PBE+U gives Sb2Cr4O11 (C2/m) an E_form of -1.84 eV/atom. DFT-r2SCAN gives cubic ordered Al0.25Ga0.75Bi (P-43m, No. 215) (remark: doubtful: it includes the strain energy of another functional's geometry) an E_form of -0.04 eV/atom. PET-OMAD-S (machine-learned potential) predicts that orthorhombic HfZrIn (Ima2, No. 46) has an E_form of -0.16 eV/atom. DFT-PBEsol gives orthorhombic W2IrPt (Pmm2, No. 25) an E_form of -0.30 eV/atom. DFT-r2SCAN predicts that InGa5Al2N8 (P-42m) has an E_form of -0.79 eV/atom. MACE-MPA-0 (machine-learned potential) gives tetragonal Nb2Ti3N5 (I4/mmm, No. 139) an E_form of -1.45 eV/atom. revPBE predicts that rhombohedral sodium tetrachloroindate (R-3m, No. 166) (remark: doubtful: it includes the strain energy of another functional's geometry) has an E_form of -1.11 eV/atom. DFT (LDA) predicts that rhombohedral In3Ga2Al2P7 (R3m, No. 160) has an E_form of -0.35 eV/atom. DFT (LDA) gives hexagonal Lu2GaScSe6 (P-6m2, No. 187) an E_form of -1.28 eV/atom. DFT (LDA) predicts that hexagonal strontia (P6_3/mmc, No. 194) (starting prototype: wurtzite) has an E_form of -3.03 eV/atom. Measurements on SrO (cubic, Fm-3m) find a formation enthalpy of -604 kJ/mol, or -3.13 eV/atom. PW91 predicts that orthorhombic MgCdHg2Te4 (Pmm2, No. 25) (remark: doubtful: it includes the strain energy of another functional's geometry) has an E_form of -0.40 eV/atom. SCAN predicts that monoclinic Au2AsPO8 (C2, No. 5) (remark: doubtful: it includes the strain energy of another functional's geometry) has an E_form of -1.18 eV/atom. DFT (LDA) predicts that 2H-tin(IV) sulfide (P-3m1, No. 164) has an E_form of -0.50 eV/atom. In the lab, it shows a formation enthalpy of -168 kJ/mol (trigonal). PBE+U predicts that tetragonal GdLa2V2C6 (I4/mmm, No. 139) has an E_form of 0.09 eV/atom. PBE+D3(BJ) predicts that trigonal Nb3ReS4Se4 (P3m1, No. 156) has an E_form of -0.83 eV/atom. SCAN gives cubic tin(IV) nitride (I-43d, No. 220) (remark: doubtful: it includes the strain energy of another functional's geometry) an E_form of 0.28 eV/atom. DFT-PBEsol gives MnP-type nickel germanide an E_form of -0.37 eV/atom. r2SCAN+rVV10 predicts that trigonal GeGa2Sb2S7 (P3m1, No. 156) has an E_form of -0.45 eV/atom. PBE+U predicts that rhombohedral SbNi2GaO6 (R3, No. 146) has an E_form of -1.74 eV/atom. DFT (LDA) gives WRe (Cmmm) (remark: doubtful: it includes the strain energy of another functional's geometry) an E_form of 0.17 eV/atom. DFT-PBE predicts that hexagonal TaWS2Se2 (P-6m2, No. 187) (remark: doubtful: it includes the strain energy of another functional's geometry) has an E_form of -0.78 eV/atom. SevenNet-0 (machine-learned potential) predicts that tetragonal KBiTi2O6 (I-42m, No. 121) has an E_form of -2.42 eV/atom. DFT-PBE gives monoclinic TaNb2N3 (C2/m, No. 12) (remark: doubtful: it includes the strain energy of another functional's geometry) an E_form of -0.99 eV/atom. SevenNet-l3i5 (machine-learned potential) gives MgGe2SiO5 (P3m1) (remark: doubtful: it includes the strain energy of another functional's geometry) an E_form of -1.48 eV/atom.